DFT results

LiIr₂Sn (Fm-3m) | r2SCAN meta-GGA | D_calc 14.47 g/cm³ | atomization energy per atom 5.07 eV atom⁻¹ | DOS(EF) 0.24 per eV per atom
RbNa₂LiBe₂F₈ (P-3m1) | r2SCAN meta-GGA | D_calc 3.15 g/cm³ | decomposition energy (negative if stable) 20 meV per atom | atomization energy per atom 4.64 eV atom⁻¹
K₃AlP₂ (Ibam) | r2SCAN meta-GGA | D_calc 1.97 g/cm³ | decomposition energy (negative if stable) -32 meV per atom | atomization energy per atom 2.79 eV atom⁻¹
MgMnP₂O₇ (C2) | r2SCAN meta-GGA | D_calc 3.48 g/cm³ | decomposition energy (negative if stable) -4 meV per atom | atomization energy per atom 5.43 eV atom⁻¹
TaCrGe (P-62m) | r2SCAN meta-GGA | D_calc 11.11 g/cm³ | decomposition energy (negative if stable) 12 meV per atom | atomization energy per atom 5.32 eV atom⁻¹ | DOS(EF) 0.59 per eV per atom
PbHgF₆ (R-3) | r2SCAN+rVV10 | D_calc 7.09 g/cm³ | decomposition energy (negative if stable) 9 meV per atom | atomization energy per atom 3.07 eV atom⁻¹
CsCo₂Se₂ (I4/mmm) | r2SCAN+rVV10 | D_calc 5.97 g/cm³ | decomposition energy (negative if stable) 58 meV per atom | atomization energy per atom 3.85 eV atom⁻¹ | DOS(EF) 0.50 per eV per atom
MnCrVO4 (Imma) | r2SCAN+U | D_calc 4.81 g/cm³ | decomposition energy (negative if stable) 5 meV per atom
K₂P₃ (Fmmm) | LAK | D_calc 1.99 g/cm³ | decomposition energy (negative if stable) -42 meV per atom
LaThS₂ (R-3m) | r2SCAN meta-GGA | D_calc 7.41 g/cm³ | decomposition energy (negative if stable) 11 meV per atom | atomization energy per atom 6.17 eV atom⁻¹ | DOS(EF) 0.59 per eV per atom
Cs₄Sn₃I₂Br₁₀ (P4/m) | r2SCAN+rVV10 | D_calc 4.51 g/cm³ | decomposition energy (negative if stable) 33 meV per atom | atomization energy per atom 2.97 eV atom⁻¹ | DOS(EF) 0.17 per eV per atom
La₂RhI₂ (R-3m) | r2SCAN+D3 | D_calc 6.09 g/cm³ | decomposition energy (negative if stable) 13 meV per atom | DOS(EF) 0.61 per eV per atom
Lu₂ZrO₃F₄ (C2) | r2SCAN meta-GGA | D_calc 8.15 g/cm³ | decomposition energy (negative if stable) 18 meV per atom | atomization energy per atom 6.75 eV atom⁻¹
FeIrO₃ (R3c) | r2SCAN meta-GGA | D_calc 9.35 g/cm³ | decomposition energy (negative if stable) 145 meV per atom | atomization energy per atom 5.19 eV atom⁻¹
cadmium titanium oxide (P-31c) | r2SCAN meta-GGA | D_calc 5.82 g/cm³ | atomization energy per atom 5.36 eV atom⁻¹ [experimental value: CdTiO3 (orthorhombic, Pnma): density 6.5 g/cm³ (298 K)]
LaScS₃ (Pnma) | DFT (PBE) | D_calc 4.29 g/cm³ | decomposition energy (negative if stable) 32 meV per atom | atomization energy per atom 5.57 eV atom⁻¹
Cs₃TaS₄ (I-43m) | DFT (PBE) | D_calc 3.77 g/cm³ | atomization energy per atom 4.09 eV atom⁻¹
stage-1 rubidium graphite | r2SCAN+rVV10 | D_calc 2.54 g/cm³ | decomposition energy (negative if stable) -14 meV per atom | atomization energy per atom 7.00 eV atom⁻¹ | DOS(EF) 0.19 per eV per atom
WNiSi (Cmcm) | r2SCAN meta-GGA | D_calc 12.36 g/cm³ | decomposition energy (negative if stable) -74 meV per atom | atomization energy per atom 6.18 eV atom⁻¹ | DOS(EF) 0.42 per eV per atom
MoSi2-type Zr₂Pd | r2SCAN meta-GGA | D_calc 7.99 g/cm³ | decomposition energy (negative if stable) -37 meV per atom | atomization energy per atom 5.65 eV atom⁻¹ | DOS(EF) 0.61 per eV per atom [experimental value: Zr2Pd (amorphous): density 7.84 g/cm³ (melt-spun metallic glass, nominal composition)]
V₂MoO₆ (P2₁/c) | r2SCAN+U | D_calc 5.20 g/cm³
Sr₂Ca₂Mn₃O₉ (Imm2) | PBE+U | D_calc 4.57 g/cm³
CoN₂O₂F₄ (P-1) | r2SCAN+U+rVV10 | D_calc 2.99 g/cm³ | decomposition energy (negative if stable) 80 meV per atom | DOS(EF) 0.13 per eV per atom
YRhB₄ (Cmmm) | r2SCAN meta-GGA | D_calc 6.38 g/cm³ | atomization energy per atom 6.39 eV atom⁻¹ | DOS(EF) 0.21 per eV per atom
Rb₂Na₃(N₃)₅ (P-1) | r2SCAN meta-GGA | D_calc 2.25 g/cm³
Rb₂TiSb₂S₆ (P-3) | r2SCAN+rVV10 | D_calc 3.66 g/cm³ | decomposition energy (negative if stable) 20 meV per atom | atomization energy per atom 3.81 eV atom⁻¹
KNaSi₈ (P3m1) | r2SCAN+rVV10 | D_calc 1.99 g/cm³ | decomposition energy (negative if stable) 95 meV per atom | atomization energy per atom 4.02 eV atom⁻¹
CoFe₂O₂F₄ (P2₁/c) | r2SCAN+U | D_calc 4.57 g/cm³ | decomposition energy (negative if stable) 31 meV per atom
Ag₂BiTeI₃ (Pm) | r2SCAN+D4 | D_calc 5.98 g/cm³
Mg₅Au₂P₄ (P-42m) | DFT (PBE) | D_calc 4.70 g/cm³ | decomposition energy (negative if stable) 120 meV per atom | atomization energy per atom 2.95 eV atom⁻¹ | DOS(EF) 0.03 per eV per atom
FeF3 (P42/mnm) | r2SCAN+U | D_calc 3.67 g/cm³ | decomposition energy (negative if stable) 40 meV per atom [experimental value: FeF3 (R-3c): density 3.52 g/cm³ (293 K)]
calcium manganate (R-3c) | r2SCAN meta-GGA | D_calc 4.63 g/cm³ | decomposition energy (negative if stable) 13 meV per atom | atomization energy per atom 5.38 eV atom⁻¹